DFT results

compound & case & method & remark & result \\
\hline
solid-phase OsOF5 & molecular crystal, space group Pna21, 4 formula units per primitive cell & r²SCAN+rVV10//rev-vdW-DF2 & the same calculation in rev-vdW-DF2 missed its lab check on differences between like compounds; melting and decomposition are ignored & base-10 logarithm of the vapor pressure in Pa at -125 °C -7.4; base-10 logarithm of the vapor pressure in Pa at -75 °C -1.9; base-10 logarithm of the vapor pressure in Pa at -25 °C 1.3; base-10 logarithm of the vapor pressure in Pa at 25 °C 3.4; T_sub at a vapor pressure of 1 Torr 265 K \\
amorphous InZnO_x (In/Zn = 1/3) & Zn atom (bonded to 4 O; 2.24 Å from the defect) at interstitial H (charge -1; as a hydroxyl; nearest metals Zn at 2.2 Å, Zn at 2.4 Å, Zn at 2.5 Å, Zn at 2.5 Å and Zn at 2.6 Å) & HSE06 on r²SCAN geometries & such values missed their lab check; a learned potential made the glass; it may ionize in a larger cell; metals trap two of the electrons, and in HSE06 such forms are almost never as stable as charge +1 & nuclear quadrupole coupling constant C_Q of ⁶⁷Zn 38.5 MHz \\